Computed values

| Formula | System | Theory | Remark | Distance between the attacked and leaving Ge atoms [Å] | Interatomic distance from the attacked Ge center to the O of the reacting molecule [Å] | Distance d(O–H) between the molecule's O and the H being transferred [Å] | d(Ge_leaving–H_transferred) [Å] |
|---|---|---|---|---|---|---|---|
| amorphous-phase GeSe | reaction Ge-Ge + CH3OH → Ge-OCH3 + H-Ge of one molecule with one Ge-Ge bond, at one 2.55 Å bond picked for a low transition state, with the attacked Ge bonded to 1 Se and 3 Ge, and the leaving Ge to 3 Se and 1 Ge at angles of 110°, 110° and 127° to the bond, with the molecule beside it, before it reacts | r2SCAN+rVV10 | a learned potential made the glass; other bonds change too | 2.60 | 3.50 | 1.00 | 2.77 |